First-principles data

At the RPBE ΔSCF on r2SCAN+rVV10 geometries level, a surface Mo atom (bonded to H and 10 Mo, and to C of the adsorbate; level with the adsorbate-free surface's top heavy atom) beside intact adsorbed (benzene)(1,3-cyclohexadiene)ruthenium on adsorbate-free Mo(110) (coverage = 0.89/nm2) (remark: its lab check passed, but had no case like this; partly dissociated, with a bond stretched by over 18%) shows a core-level Mo 3d5/2 binding energy (from the Fermi level, calibrated to one measured line) of 227.78 eV and a core-level Mo 3d5/2 binding-energy shift (relative to the substrate's own line) of -0.12 eV.